First-principles data

Pd₅Te₆ [P-31m, no. 162] by r2SCAN -> energy of formation -0.3 eV per atom
Ta₉Au₂ [I4/mmm, no. 139] by r2SCAN -> energy of formation -0.1 eV per atom
GeV16S24 [P-1] by r2SCAN -> energy of formation -1.2 eV per atom
K₉Ti₅ON₉ [Ima2, no. 46] by r2SCANh -> energy of formation -1.1 eV per atom
HgAl₂SiSe₄S₂ [P-4, no. 81] by r2SCAN+rVV10 -> energy of formation -0.7 eV per atom
CoRhGe₂ [P2₁/m, no. 11] by r2SCAN -> energy of formation -0.3 eV per atom
Ti₂Fe₄AlSiH [Pmmm, no. 47] by PBEsol -> energy of formation -0.6 eV per atom
PaTaC2 [R-3m] by r2SCAN -> energy of formation -0.7 eV per atom
MgScTi2CN3 [R3m] by r2SCAN -> energy of formation -1.5 eV per atom
KTh2Ga2Ge2N2 [R-3m] by r2SCAN+rVV10 -> energy of formation -1.0 eV per atom
Ca16BiSi7O31F [Cm] by PBE0 -> energy of formation -3.1 eV per atom
ordered Na₀.₅Li₀.₅F [Pnma, no. 62] by r2SCAN -> energy of formation -3.0 eV per atom